Computed values

1. aqueous [Al(H2O)6]³⁺, octahedral, singlet: ωB97M-V/SMD//B3LYP-D4 with no outer waters smallest WBI between Al and a coordinated water molecule 0.37, max Wiberg BO for Al–aqua bonds 0.38